Calculated properties

PBEsol gives Si: silicon with 4 O added and 1 Si removed, structure 6a5213 an energy from the start of 0.95 eV.